| formula | symmetry | functional | magnetization M [μB/atom] |
|---|---|---|---|
| GdScN2 | R-3m, #166 | GGA-PBE | 1.8 |
| Ta2OsB2 | P4/mbm | r²SCAN | 0.0 |
| RbZnAs | P63/mmc | r²SCAN | 0.0 |
| C14 ZrV2 | - | r²SCAN | 0.3 |